DFT results

monoclinic Al₃Ta₃N₈ (Pm), -1.5% (001) biaxial strain by DFT (PBEsol) (remark: doubtful) => hole mass (harmonic mean over directions) 1.619 m_e
Fe2CoPt (Pmmm) by DFT (PBEsol) => formation energy -0.06 eV per atom
monoclinic CoZnO₂ (Cm), -2% (001) biaxial strain by DFT (PBEsol) => spin polarisation near the Fermi level -88.26 %, largest spin moment on one atom 2.495 μB, energy relative to the unstrained cell 3.379 meV/atom, mean in-plane stress, positive in tension -2.479 GPa
monoclinic SnGe₇C₄ (Cm) by r2SCAN meta-GGA (remark: doubtful: it includes the strain energy of another functional's geometry) => formation energy 0.54 eV per atom